Computed values

Li4Mg2Ru2O9 in C2/m; r2SCAN meta-GGA; site magnetic moment (max.): 1.38 μ_B; saturation magnetization: 0.00 T; min(E$_{non}$-FM) − E$_{FM}$: -182 meV per magnetic atom
GaGe$_{2}$Br$_{4}$Cl$_{3}$ in P$\bar{1}$; r2SCAN+D4; V/N: 30.7 Å³/atom
PtGa$_{2}$Br$_{8}$ in C2/m; r2SCAN+rVV10; magnitude of the lattice energy: 142.0 kJ/mol
YbBeSi in P6$_{3}$/mmc; DFT (PBE); heat of formation: -0.44 eV per atom
TlCuO in I-4; r2SCAN+rVV10; theoretical density: 8.66 g/cm³; energy relative to the most stable decomposition products: 30 meV atom⁻¹; E$_{coh}$ per atom: 3.69 eV per atom
KAlSe2 in I4/mcm; r2SCAN+rVV10; V/N: 25.5 Å³/atom
MgPdPtCu in P4/nmm; r2SCAN meta-GGA; theoretical band gap E$_{g}$: 0.00 eV
HfPd$_{2}$ in I4/mmm; DFT (PBE); bulk modulus K: 157 GPa